First-principles data

We ran r²SCAN on an extra Ru atom in amorphous GeSe (charge +2, mean over cells' lowest sites) (remark: this method missed its lab check; a learned potential made the glass) and found that its nearest-neighbor distance of Ru is 2.35 Å.